First-principles data

Crystal	Case	Theory	Remark	Computed mean energy of the third-lowest minority-spin impurity band in the gap (above the valence band edge) [eV]	Computed bottom of the third-lowest minority-spin impurity band in the gap (above the valence band edge) [eV]	Computed top of the third-lowest minority-spin impurity band in the gap (above the valence band edge) [eV]	Filling of the third-lowest minority-spin impurity band in the gap [%]	Share on Be of the third-lowest minority-spin impurity band in the gap [%]	Share on Be's neighbors of the third-lowest minority-spin impurity band in the gap [%]
Be-substituted 4H-SiC (P63mc, 2.78% of C atoms replaced, dopant density 1.3×10²¹ cm⁻³)	charge-neutral periodic doping, quasicubic site bonded to 4 silicon atoms, cell fixed to the undoped r2SCAN lattice, dopant site symmetry 3m, no spin-orbit interaction	LAK on r2SCAN geometries	not checked against measurements; another form is close in energy, and other methods may prefer it; the valence band edge is ill-defined	1.78	1.46	2.02	0.0	26	33